We ran PET-OMat-S (machine-learned potential) on FeGe2SeTe2 (Immm) (remark: not the ground state) and found that its cell volume per atom is 23.9 Å³ per atom. When Al2O6SrTi (R32) is calculated with GGA-PBEsol, the cell volume per atom is 10.1 Å³ per atom. We ran HSE06 on MgAgAs-type GePtTi ((110) biaxial strain, ε = +2.4%) and found that its cell volume per atom is 17.8 Å³ per atom. When GaPdSr (P-62m) is calculated with PET-OMat-S (machine-learned potential), the cell volume per atom is 22.9 Å³ per atom. We ran EAM (force field) on Fe3Ni2 (P4/mmm) (uniaxial strain ε = -0.8% along [100]) and found that its cell volume per atom is 10.5 Å³ per atom. We ran PET-MAD-S 1.6 (machine-learned potential) on Mo3Nb4W (I4/mmm) (I4/mmm chemical order, 42% hetero-pairs) and found that its cell volume per atom is 16.9 Å³ per atom. When CaO8SrY4 (Amm2) is calculated with SevenNet-l3i5 (machine-learned potential), the cell volume per atom is 14.9 Å³ per atom. When Zr4AuHgC2 (P-6m2) is calculated with PET-OMAD-S (machine-learned potential), the cell volume per atom is 17.0 Å³ per atom.